Simulation summary

Formula  Symmetry  System  Method  Result
TaN  P-6m2  Ge migration by the vacancy mechanism, WC-type, on Ta's site, paired with a vacancy of Ta  DFT-r2SCAN  2D migration barrier in the (0 0 1) plane 3.02 eV; upper limit of the migration energy for three-dimensional diffusion 4.25 eV
Mn6N (001) surface  #12  terminated by 3 Mn over 3 Mn  DFT-r2SCAN  work function φ 4.50 eV
CdZnO2  Pna21  (110) surface, ending in O over Zn, from the bulk band edges  DFT-r2SCAN  E_vac − E_VBM 6.02 eV
MnSc2TeO8 (021) surface  #65  terminated by half a plane of TeO2 over O  r2SCAN+U  outward displacement of the outermost O atoms relative to the slab centre 0.44 angstrom; outward displacement of the outermost Te atoms relative to the slab centre 0.07 angstrom